* Sr3Ga2As4 (C2/c), C at the As position (C_As): derived from HSE06, and from a hydrogen-like model (on r²SCAN+rVV10's band mass), and from the study of a defect (r²SCAN+rVV10, against HSE06's band edges) formation energy of ionised C at the valence-band top 2.98 eV